Relaxed structures from a DFT study of Be on Al's site at the threading edge (a-type) dislocation in AlN (P63mc)

They can include metastable forms and reference structures, such as a clean host or a free molecule. Learned potentials proposed many of the starting structures, and made any amorphous part.

The defect in the dipole's cell (Al339BeN340, charge +1), relaxed in r2SCAN:
680
Lattice="26.4386 0 -0.0002 1.6211 26.9622 -0.0001 0 0 9.9566" pbc="T T T"
Al 23.424 19.009 0
Al 20.371 21.898 0.039
Al 23.958 21.875 0.031
Al 17.037 22.108 0
Al 27.315 22.073 0
N 8.98 9.063 1.819
N 22.189 16.212 1.82
N 20.909 19.13 1.845
N 23.472 19.115 1.843
N 18.921 0.205 1.9
N 22.188 0.178 1.899
N 15.626 0.34 1.901
N 25.48 0.26 1.899
N 2.368 0.418 1.897
N 12.302 0.535 1.9
N 5.697 0.584 1.899
N 8.999 0.645 1.901
N 20.569 2.83 1.894
N 23.81 2.842 1.894
N 0.642 2.938 1.895
N 17.324 2.902 1.896
N 3.96 3.101 1.897
N 14.035 3.058 1.898
N 7.325 3.3 1.901
N 10.682 3.277 1.901
N 19.006 5.519 1.891
N 22.19 5.484 1.89
N 25.382 5.529 1.891
N 15.802 5.634 1.896
N 2.169 5.655 1.896
N 12.529 5.842 1.904
N 5.465 5.872 1.904
N 8.985 6.246 1.929
N 20.658 8.185 1.882
N 23.726 8.187 1.882
N 17.613 8.283 1.882
N 26.778 8.289 1.882
N 3.333 8.481 1.878
N 14.625 8.466 1.879
N 11.751 8.739 1.856
N 6.203 8.768 1.854
N 22.191 10.878 1.874
N 25.175 10.949 1.875
N 19.209 10.951 1.875
N 1.678 11.147 1.876
N 16.271 11.144 1.877
N 4.582 11.394 1.87
N 13.369 11.38 1.871
N 7.482 11.632 1.855
N 10.477 11.625 1.856
N 20.717 13.601 1.869
N 23.663 13.597 1.869
N 17.811 13.819 1.875
N 26.572 13.811 1.874
N 14.902 14.049 1.876
N 3.043 14.051 1.875
N 11.975 14.249 1.87
N 5.977 14.253 1.869
N 8.978 14.32 1.867
N 19.342 16.474 1.874
N 25.037 16.457 1.872
N 1.495 16.714 1.879
N 16.445 16.724 1.88
N 4.448 16.897 1.877
N 13.497 16.901 1.878
N 7.459 16.992 1.875
N 10.491 16.993 1.876
N 18.093 19.372 1.877
N 26.277 19.351 1.875
N 2.815 19.521 1.881
N 15.121 19.539 1.883
N 5.879 19.632 1.882
N 12.067 19.643 1.883
N 8.975 19.675 1.882
N 23.927 21.835 1.917
N 20.409 21.855 1.92
N 27.311 22.047 1.904
N 17.043 22.085 1.905
N 4.147 22.207 1.895
N 13.789 22.242 1.896
N 7.373 22.3 1.892
N 10.579 22.314 1.892
N 22.17 24.472 1.907
N 25.491 24.539 1.906
N 18.851 24.584 1.907
N 2.395 24.713 1.899
N 15.522 24.785 1.901
N 5.704 24.869 1.896
N 12.238 24.923 1.898
N 8.978 24.951 1.896
Al 22.191 20.664 2.344
Al 22.186 17.935 2.409
Al 25.717 21.089 2.449
Al 18.934 2.017 2.475
Al 22.19 1.988 2.474
Al 15.652 2.149 2.475
Al 25.462 2.064 2.475
Al 2.332 2.215 2.475
Al 12.327 2.347 2.475
Al 5.67 2.392 2.475
Al 8.999 2.465 2.475
Al 20.59 4.63 2.476
Al 23.795 4.641 2.476
Al 0.583 4.734 2.477
Al 17.38 4.703 2.476
Al 3.857 4.893 2.478
Al 14.129 4.856 2.478
Al 7.224 5.099 2.495
Al 10.788 5.072 2.5
Al 19.103 7.315 2.479
Al 22.192 7.279 2.478
Al 25.285 7.324 2.479
Al 1.911 7.447 2.481
Al 16.048 7.43 2.481
Al 4.902 7.638 2.482
Al 13.06 7.615 2.482
Al 7.716 7.944 2.49
Al 10.228 7.92 2.487
Al 20.68 9.973 2.478
Al 23.703 9.974 2.478
Al 17.683 10.077 2.478
Al 26.705 10.081 2.478
Al 3.215 10.279 2.476
Al 14.738 10.267 2.476
Al 6.112 10.542 2.471
Al 11.839 10.52 2.471
Al 8.977 10.764 2.469
Al 22.189 12.649 2.477
Al 19.208 12.73 2.478
Al 25.173 12.727 2.478
Al 1.661 12.941 2.475
Al 16.285 12.94 2.475
Al 4.572 13.18 2.473
Al 13.376 13.17 2.473
Al 7.493 13.383 2.474
Al 10.459 13.377 2.474
Al 20.711 15.358 2.479
Al 23.664 15.352 2.479
Al 17.816 15.606 2.475
Al 26.564 15.596 2.474
Al 3.03 15.841 2.475
Al 14.913 15.842 2.476
Al 5.979 16.026 2.475
Al 11.969 16.024 2.476
Al 8.976 16.09 2.475
Al 24.946 18.232 2.465
Al 19.429 18.254 2.466
Al 1.385 18.503 2.481
Al 16.55 18.516 2.481
Al 4.381 18.68 2.476
Al 13.561 18.685 2.476
Al 7.439 18.772 2.474
Al 10.512 18.774 2.475
Al 18.631 21.116 2.451
Al 2.57 21.295 2.469
Al 15.357 21.317 2.47
Al 5.789 21.415 2.472
Al 12.158 21.427 2.473
Al 8.978 21.46 2.473
Al 23.843 23.643 2.47
Al 20.491 23.663 2.47
Al 27.21 23.836 2.474
Al 17.135 23.88 2.474
Al 4.088 23.995 2.474
Al 13.845 24.035 2.474
Al 7.358 24.092 2.474
Al 10.598 24.107 2.474
Al 22.171 26.299 2.473
Al 18.871 26.402 2.473
Al 25.47 26.353 2.474
Al 2.36 26.51 2.474
Al 15.548 26.591 2.474
Al 5.685 26.667 2.473
Al 12.25 26.729 2.474
Al 8.979 26.755 2.473
N 22.185 17.872 4.247
N 7.687 7.849 4.342
N 10.261 7.832 4.342
N 8.977 10.735 4.328
N 18.933 2.032 4.386
N 22.191 2.004 4.385
N 25.463 2.085 4.385
N 2.332 2.242 4.386
N 15.65 2.169 4.388
N 5.674 2.418 4.39
N 12.322 2.371 4.391
N 8.999 2.486 4.391
N 20.591 4.641 4.38
N 0.578 4.75 4.381
N 17.384 4.714 4.381
N 23.794 4.654 4.379
N 3.851 4.913 4.385
N 14.133 4.873 4.386
N 7.236 5.128 4.393
N 10.769 5.106 4.393
N 19.108 7.313 4.371
N 22.192 7.28 4.371
N 25.28 7.324 4.37
N 1.895 7.439 4.368
N 16.063 7.419 4.369
N 4.869 7.613 4.362
N 13.092 7.588 4.363
N 20.678 9.965 4.366
N 23.705 9.967 4.365
N 17.678 10.063 4.366
N 26.709 10.069 4.365
N 14.734 10.246 4.365
N 3.218 10.26 4.364
N 6.115 10.514 4.353
N 11.836 10.492 4.354
N 22.189 12.637 4.359
N 19.197 12.714 4.362
N 25.183 12.713 4.361
N 1.673 12.923 4.365
N 16.274 12.921 4.366
N 4.583 13.162 4.362
N 13.365 13.15 4.363
N 7.499 13.365 4.351
N 10.452 13.359 4.352
N 20.705 15.337 4.356
N 23.668 15.332 4.355
N 17.814 15.59 4.362
N 26.566 15.58 4.361
N 3.031 15.828 4.367
N 14.912 15.827 4.368
N 5.982 16.016 4.363
N 11.966 16.013 4.364
N 8.975 16.082 4.362
N 19.447 18.23 4.36
N 24.927 18.206 4.357
N 1.354 18.496 4.383
N 16.58 18.507 4.384
N 4.366 18.678 4.376
N 13.576 18.681 4.376
N 7.435 18.773 4.373
N 10.516 18.774 4.373
N 22.195 20.689 4.378
N 18.656 21.121 4.397
N 25.687 21.096 4.395
N 2.55 21.307 4.389
N 15.377 21.325 4.389
N 5.781 21.427 4.382
N 12.167 21.437 4.382
N 8.978 21.471 4.38
N 20.491 23.68 4.4
N 23.84 23.658 4.399
N 17.139 23.897 4.393
N 27.204 23.856 4.391
N 4.084 24.017 4.387
N 7.358 24.111 4.385
N 10.6 24.124 4.385
N 13.848 24.052 4.388
N 22.17 26.311 4.392
N 18.869 26.42 4.392
N 25.47 26.372 4.39
N 2.36 26.536 4.387
N 15.545 26.614 4.39
N 5.687 26.694 4.387
N 12.249 26.75 4.388
N 8.98 26.777 4.387
Al 12.539 5.849 4.939
Al 5.45 5.881 4.937
Al 8.978 6.304 4.861
Al 8.979 9.004 4.939
Al 23.397 19.04 4.877
Al 20.986 19.057 4.874
Al 18.917 0.234 4.964
Al 22.191 0.207 4.964
Al 25.487 0.293 4.963
Al 15.618 0.371 4.963
Al 2.373 0.451 4.963
Al 5.7 0.611 4.961
Al 12.296 0.562 4.961
Al 8.997 0.667 4.96
Al 17.322 2.925 4.962
Al 20.57 2.852 4.963
Al 23.812 2.866 4.962
Al 0.644 2.965 4.961
Al 3.96 3.129 4.958
Al 14.032 3.083 4.959
Al 7.325 3.327 4.952
Al 10.678 3.306 4.952
Al 19.01 5.529 4.96
Al 22.191 5.496 4.961
Al 25.379 5.542 4.96
Al 15.811 5.644 4.956
Al 2.159 5.667 4.955
Al 20.659 8.182 4.964
Al 23.726 8.184 4.964
Al 17.615 8.274 4.964
Al 26.776 8.282 4.963
Al 14.63 8.448 4.963
Al 3.328 8.465 4.963
Al 6.208 8.73 4.954
Al 11.747 8.704 4.954
Al 19.202 10.935 4.967
Al 22.191 10.864 4.967
Al 25.182 10.934 4.966
Al 1.688 11.126 4.964
Al 16.26 11.121 4.964
Al 4.594 11.369 4.961
Al 13.356 11.354 4.962
Al 7.493 11.602 4.959
Al 10.464 11.594 4.959
Al 20.712 13.579 4.967
Al 23.667 13.575 4.967
Al 17.798 13.792 4.965
Al 26.584 13.785 4.965
Al 3.058 14.027 4.964
Al 14.887 14.024 4.965
Al 5.99 14.232 4.964
Al 11.961 14.227 4.964
Al 8.977 14.303 4.962
Al 22.188 16.214 5
Al 19.344 16.432 4.959
Al 25.034 16.416 4.959
Al 1.496 16.688 4.968
Al 16.443 16.696 4.969
Al 4.452 16.88 4.968
Al 13.492 16.883 4.968
Al 7.461 16.982 4.966
Al 10.489 16.982 4.966
Al 26.223 19.334 4.972
Al 18.145 19.353 4.973
Al 2.795 19.516 4.974
Al 15.14 19.531 4.974
Al 5.873 19.633 4.97
Al 12.073 19.641 4.97
Al 8.976 19.676 4.968
Al 20.371 21.898 4.981
Al 23.95 21.869 4.974
Al 17.04 22.106 4.969
Al 27.311 22.071 4.968
Al 4.146 22.225 4.967
Al 7.373 22.315 4.966
Al 10.579 22.327 4.966
Al 13.79 22.256 4.967
Al 22.17 24.503 4.969
Al 18.838 24.618 4.967
Al 25.501 24.574 4.966
Al 2.401 24.746 4.966
Al 15.514 24.812 4.966
Al 5.708 24.896 4.965
Al 12.234 24.944 4.964
Al 8.979 24.972 4.964
N 11.751 8.74 6.834
N 6.203 8.769 6.832
N 8.98 9.064 6.797
N 4.58 11.396 6.848
N 13.37 11.381 6.849
N 7.481 11.633 6.834
N 10.477 11.626 6.834
N 20.723 13.601 6.843
N 23.657 13.596 6.842
N 5.975 14.255 6.848
N 8.978 14.321 6.846
N 11.977 14.251 6.848
N 25.01 16.449 6.839
N 19.367 16.464 6.84
N 21.357 19.078 6.784
N 23.023 19.064 6.786
N 18.921 0.201 6.879
N 22.188 0.175 6.878
N 15.628 0.336 6.879
N 25.479 0.256 6.877
N 2.367 0.415 6.876
N 12.304 0.532 6.879
N 5.697 0.582 6.877
N 9 0.643 6.879
N 20.569 2.828 6.873
N 23.81 2.841 6.873
N 0.642 2.936 6.874
N 17.324 2.901 6.874
N 3.959 3.1 6.875
N 14.036 3.057 6.877
N 7.325 3.3 6.879
N 10.682 3.276 6.879
N 19.006 5.519 6.87
N 22.19 5.483 6.868
N 25.382 5.529 6.869
N 15.802 5.634 6.874
N 2.169 5.654 6.874
N 12.529 5.842 6.882
N 5.465 5.872 6.882
N 8.985 6.246 6.907
N 20.658 8.185 6.86
N 23.726 8.186 6.86
N 17.613 8.284 6.86
N 26.778 8.289 6.86
N 3.333 8.482 6.856
N 14.626 8.466 6.857
N 22.191 10.876 6.852
N 19.211 10.952 6.853
N 25.173 10.951 6.853
N 1.676 11.149 6.855
N 16.273 11.146 6.856
N 17.817 13.822 6.854
N 26.565 13.815 6.853
N 3.038 14.055 6.854
N 14.907 14.053 6.855
N 22.189 16.278 6.862
N 1.471 16.716 6.856
N 16.468 16.725 6.857
N 4.437 16.898 6.855
N 13.508 16.902 6.855
N 7.456 16.992 6.854
N 10.495 16.993 6.854
N 26.087 19.332 6.857
N 18.28 19.351 6.859
N 2.756 19.515 6.864
N 15.179 19.533 6.865
N 5.861 19.629 6.863
N 12.085 19.64 6.863
N 8.975 19.673 6.862
N 20.443 21.82 6.89
N 23.899 21.804 6.89
N 27.295 22.029 6.878
N 17.061 22.067 6.88
N 4.139 22.2 6.873
N 13.797 22.235 6.874
N 7.371 22.297 6.87
N 10.581 22.311 6.87
N 22.171 24.464 6.885
N 25.488 24.528 6.882
N 18.856 24.572 6.884
N 2.391 24.707 6.877
N 15.526 24.778 6.879
N 5.703 24.866 6.875
N 8.978 24.949 6.875
N 12.239 24.92 6.876
Al 6.112 10.543 7.45
Al 11.84 10.522 7.449
Al 8.977 10.765 7.447
Al 22.179 20.807 7.427
Al 23.843 23.641 7.446
Al 20.494 23.66 7.448
Al 18.933 2.015 7.453
Al 22.19 1.986 7.453
Al 15.653 2.147 7.453
Al 25.462 2.062 7.453
Al 2.331 2.214 7.453
Al 12.328 2.346 7.454
Al 5.67 2.391 7.453
Al 8.999 2.464 7.453
Al 20.59 4.629 7.454
Al 23.795 4.64 7.454
Al 0.582 4.733 7.455
Al 17.38 4.702 7.454
Al 3.857 4.893 7.457
Al 14.129 4.856 7.456
Al 7.224 5.099 7.473
Al 10.789 5.072 7.479
Al 19.103 7.315 7.457
Al 22.192 7.278 7.456
Al 25.285 7.324 7.457
Al 1.911 7.447 7.459
Al 16.049 7.43 7.459
Al 4.902 7.639 7.46
Al 13.06 7.615 7.46
Al 7.716 7.945 7.468
Al 10.228 7.921 7.465
Al 20.68 9.972 7.456
Al 23.703 9.973 7.456
Al 17.684 10.078 7.457
Al 26.704 10.082 7.456
Al 3.214 10.28 7.454
Al 14.739 10.268 7.454
Al 22.189 12.645 7.455
Al 19.213 12.731 7.455
Al 25.168 12.729 7.455
Al 1.657 12.943 7.453
Al 16.289 12.942 7.453
Al 4.569 13.183 7.451
Al 13.379 13.172 7.451
Al 7.492 13.385 7.452
Al 10.46 13.379 7.452
Al 23.646 15.348 7.455
Al 20.728 15.355 7.456
Al 17.834 15.607 7.456
Al 26.546 15.598 7.455
Al 3.016 15.847 7.453
Al 14.927 15.847 7.454
Al 5.973 16.029 7.453
Al 11.975 16.026 7.454
Al 8.976 16.092 7.453
Al 19.588 18.188 7.465
Al 24.783 18.169 7.464
Al 1.302 18.499 7.451
Al 16.631 18.511 7.452
Al 4.351 18.68 7.452
Al 13.591 18.685 7.453
Al 7.432 18.772 7.452
Al 10.519 18.774 7.452
Al 18.645 21.124 7.453
Al 25.703 21.102 7.451
Al 2.561 21.294 7.452
Al 15.367 21.315 7.453
Al 5.785 21.413 7.451
Al 12.163 21.426 7.452
Al 8.978 21.459 7.452
Al 27.208 23.828 7.451
Al 17.138 23.873 7.452
Al 4.086 23.991 7.452
Al 13.846 24.031 7.453
Al 7.357 24.09 7.452
Al 10.599 24.105 7.452
Al 22.171 26.296 7.453
Al 25.469 26.349 7.452
Al 18.873 26.397 7.452
Al 2.359 26.506 7.453
Al 15.549 26.588 7.452
Al 5.684 26.665 7.452
Al 12.251 26.727 7.452
Al 8.979 26.753 7.452
Be 22.186 17.738 7.607
N 19.108 7.313 9.349
N 22.192 7.28 9.349
N 25.28 7.324 9.348
N 1.895 7.439 9.346
N 16.063 7.419 9.347
N 4.869 7.612 9.34
N 13.092 7.588 9.341
N 7.687 7.849 9.32
N 10.261 7.832 9.32
N 20.678 9.964 9.344
N 23.705 9.966 9.344
N 17.677 10.062 9.344
N 26.71 10.068 9.343
N 14.734 10.246 9.343
N 3.219 10.26 9.342
N 6.115 10.514 9.331
N 11.836 10.493 9.332
N 8.977 10.735 9.306
N 22.189 12.637 9.339
N 19.196 12.711 9.34
N 25.184 12.71 9.339
N 1.673 12.923 9.342
N 16.274 12.921 9.343
N 4.583 13.162 9.339
N 13.365 13.15 9.341
N 7.499 13.365 9.329
N 10.452 13.359 9.33
N 20.689 15.326 9.327
N 23.684 15.32 9.326
N 17.814 15.591 9.342
N 26.566 15.581 9.34
N 3.031 15.829 9.344
N 14.913 15.828 9.345
N 5.982 16.016 9.341
N 11.966 16.013 9.341
N 8.975 16.082 9.339
N 22.185 17.883 9.258
N 19.453 18.226 9.312
N 24.923 18.202 9.309
N 1.353 18.494 9.34
N 16.582 18.505 9.342
N 4.365 18.677 9.349
N 13.577 18.68 9.349
N 7.434 18.773 9.349
N 10.516 18.774 9.349
N 18.933 2.031 9.364
N 22.191 2.003 9.363
N 25.463 2.085 9.362
N 2.332 2.242 9.364
N 15.651 2.169 9.365
N 5.674 2.418 9.368
N 12.322 2.37 9.369
N 8.999 2.486 9.369
N 20.591 4.64 9.358
N 0.578 4.75 9.359
N 17.384 4.714 9.36
N 23.794 4.654 9.357
N 3.851 4.913 9.363
N 14.133 4.872 9.364
N 7.236 5.128 9.371
N 10.769 5.106 9.37
N 22.178 20.727 9.417
N 18.654 21.123 9.384
N 25.691 21.098 9.384
N 2.55 21.307 9.368
N 15.377 21.326 9.369
N 5.781 21.427 9.361
N 12.167 21.437 9.361
N 8.978 21.471 9.358
N 20.49 23.675 9.371
N 23.843 23.655 9.37
N 17.138 23.896 9.368
N 27.205 23.855 9.367
N 4.085 24.017 9.365
N 7.358 24.111 9.362
N 10.6 24.124 9.362
N 13.848 24.052 9.365
N 22.17 26.309 9.37
N 18.869 26.418 9.368
N 25.47 26.371 9.367
N 2.36 26.536 9.365
N 15.545 26.613 9.368
N 5.687 26.694 9.365
N 12.249 26.75 9.366
N 8.98 26.777 9.365
Al 8.978 6.304 9.838
Al 18.917 0.233 9.943
Al 22.191 0.206 9.943
Al 25.487 0.293 9.941
Al 15.618 0.37 9.941
Al 2.373 0.451 9.941
Al 5.7 0.611 9.939
Al 12.296 0.562 9.939
Al 8.997 0.668 9.938
Al 17.322 2.925 9.94
Al 20.57 2.851 9.941
Al 23.812 2.866 9.94
Al 0.644 2.965 9.939
Al 3.96 3.129 9.936
Al 14.032 3.083 9.937
Al 7.325 3.327 9.93
Al 10.678 3.306 9.93
Al 19.01 5.529 9.939
Al 22.191 5.495 9.939
Al 25.379 5.542 9.938
Al 15.811 5.643 9.934
Al 2.159 5.667 9.933
Al 12.539 5.849 9.917
Al 5.45 5.881 9.915
Al 20.659 8.182 9.943
Al 23.726 8.184 9.942
Al 17.615 8.274 9.942
Al 26.776 8.281 9.942
Al 14.63 8.448 9.941
Al 3.328 8.464 9.941
Al 6.208 8.73 9.932
Al 11.747 8.704 9.932
Al 8.979 9.004 9.917
Al 19.201 10.933 9.945
Al 22.191 10.863 9.946
Al 25.183 10.932 9.945
Al 1.688 11.126 9.942
Al 16.26 11.121 9.942
Al 4.595 11.369 9.939
Al 13.356 11.354 9.939
Al 7.493 11.602 9.937
Al 10.464 11.594 9.937
Al 20.708 13.574 9.95
Al 23.67 13.57 9.95
Al 17.797 13.791 9.943
Al 26.585 13.785 9.943
Al 3.059 14.027 9.942
Al 14.887 14.024 9.942
Al 5.99 14.232 9.941
Al 11.96 14.227 9.941
Al 8.977 14.303 9.939
Al 22.188 16.187 9.925
Al 19.342 16.431 9.949
Al 25.036 16.414 9.949
Al 1.498 16.69 9.945
Al 16.441 16.699 9.946
Al 4.453 16.881 9.945
Al 13.492 16.883 9.946
Al 7.461 16.982 9.943
Al 10.489 16.983 9.943
Al 2.797 19.513 9.947
Al 15.139 19.529 9.948
Al 5.873 19.632 9.945
Al 12.073 19.64 9.945
Al 8.976 19.676 9.944
Al 4.147 22.226 9.948
Al 7.374 22.315 9.944
Al 10.579 22.327 9.944
Al 13.789 22.256 9.947
Al 22.17 24.5 9.948
Al 18.838 24.617 9.948
Al 25.502 24.573 9.947
Al 2.402 24.746 9.945
Al 15.513 24.812 9.945
Al 5.709 24.896 9.943
Al 12.234 24.944 9.942
Al 8.979 24.972 9.942
Al 20.959 19.031 9.955
Al 18.133 19.348 9.953
Al 26.236 19.328 9.952
